[r2SCAN+rVV10] Ruddlesden-Popper Sr4Ti3O10 with Ti-site Hf substitution (x = 2/2 per formula unit), most stable ordering identified (P21/c), optimized at zero stress (remark: not checked against measurements; the Ruddlesden-Popper cell can't hold tilts that may lower it; its symmetry isn't settled): fractional contribution of oxygen to the valence band edge = 0.93, fractional contribution of hafnium to the valence band edge = 0.05, Ti weight at the conduction band minimum (CBM) = 0.95
[r2SCAN+rVV10] Ba-substituted rocksalt SrO (1 Ba_Sr per 16-f.u. cell), stress-free, space group Im-3m (remark: not checked against measurements): fractional contribution of oxygen to the valence band edge = 0.88, fractional contribution of barium to the valence band edge = 0.06, fractional contribution of strontium to the valence band edge = 0.06, Sr weight at the conduction band minimum (CBM) = 0.93, Ba weight at the conduction band minimum (CBM) = 0.05
[r2SCAN+rVV10] (Na, Nb) co-substituted perovskite SrTiO3 (2 Na on Sr sites and 2 Nb on Ti sites per 8 formula units), SQS, no configurational averaging, zero stress, space group: P1 (remark: not checked against measurements; functionals give different space groups): fractional contribution of oxygen to the valence band edge = 0.98, Ti weight at the conduction band minimum (CBM) = 0.67, Nb weight at the conduction band minimum (CBM) = 0.24, O weight at the conduction band minimum (CBM) = 0.07
[r2SCAN+rVV10] anatase TiO2 with 1 Sb for Ti and 1 N for O in 16 formula units, lowest arrangement found, stress-free, space group Pm (remark: not checked against measurements): fractional contribution of oxygen to the valence band edge = 0.48, fractional contribution of nitrogen to the valence band edge = 0.40, fractional contribution of titanium to the valence band edge = 0.11, Ti weight at the conduction band minimum (CBM) = 0.98
[r2SCAN+rVV10] a (101) superlattice of rutile TiO2 and ZrO2, 3 and 1 cation planes in turn, stress-free, space group P21/c (remark: not checked against measurements; the rutile cell can't hold a distortion that may lower it): fractional contribution of oxygen to the valence band edge = 0.98, Ti weight at the conduction band minimum (CBM) = 0.95
[r2SCAN+rVV10] KTaO3 (perovskite), (111)-oriented film under +2% biaxial strain, space group Cm (remark: not checked against measurements): fractional contribution of oxygen to the valence band edge = 1, Ta weight at the conduction band minimum (CBM) = 0.92, O weight at the conduction band minimum (CBM) = 0.05
[r2SCAN+rVV10] 16-formula-unit rock-salt MgO supercell with 2 Ga_Mg and 1 V_Mg, most stable ordering identified (I4/mmm), optimized at zero stress (remark: not checked against measurements): fractional contribution of oxygen to the valence band edge = 0.95
[r2SCAN+rVV10] rutile-type TiO2 with 4 substitutional Sb and 1 vacancy, both on the Ti sublattice, per 12 formula units, stress-free orthorhombic cell (Pmm2), most stable ordering examined (remark: not checked against measurements; the rutile cell can't hold a distortion that may lower it): fractional contribution of oxygen to the valence band edge = 0.98, Ti weight at the conduction band minimum (CBM) = 0.73, O weight at the conduction band minimum (CBM) = 0.16, Sb weight at the conduction band minimum (CBM) = 0.11
[r2SCAN+rVV10] perovskite BaTiO3 with 1 In for Ti and 1 Ta for Ti in 8 formula units, lowest arrangement found, stress-free, space group Cm (remark: not checked against measurements): fractional contribution of oxygen to the valence band edge = 0.99, Ti weight at the conduction band minimum (CBM) = 0.77, Ta weight at the conduction band minimum (CBM) = 0.14, O weight at the conduction band minimum (CBM) = 0.07
[r2SCAN+rVV10] rutile TiO2 with 1 Dy for Ti and 1 interstitial H in 16 formula units, lowest arrangement found, stress-free, space group P1 (remark: not checked against measurements; the rutile cell can't hold a distortion that may lower it; 4f levels left out): fractional contribution of oxygen to the valence band edge = 0.97, Ti weight at the conduction band minimum (CBM) = 0.95, O weight at the conduction band minimum (CBM) = 0.05
[r2SCAN+rVV10] perovskite SrZrO3 with 2 Y for Zr and 1 O vacancy in 8 formula units, lowest arrangement found, stress-free, space group Pm (remark: not checked against measurements): fractional contribution of oxygen to the valence band edge = 0.89, fractional contribution of yttrium to the valence band edge = 0.07, Y weight at the conduction band minimum (CBM) = 0.49, Sr weight at the conduction band minimum (CBM) = 0.26, O weight at the conduction band minimum (CBM) = 0.24
[r2SCAN+rVV10] KTaO3 (perovskite, 8 f.u. cell, 6 Nb in place of Ta), SQS, no configurational averaging, zero stress, space group: Cm (remark: not checked against measurements; one mode may be slightly unstable): fractional contribution of oxygen to the valence band edge = 1, Nb weight at the conduction band minimum (CBM) = 0.70, Ta weight at the conduction band minimum (CBM) = 0.17, O weight at the conduction band minimum (CBM) = 0.11